[r²SCAN-D4//ωB97X-D3(BJ)] gaseous VO(OH)2⁻, triplet, anion of: dihydroxooxovanadium (remark: the singlet is spin-contaminated, so the true gap may differ much): ΔE_elec(singlet − triplet) = 0.09 eV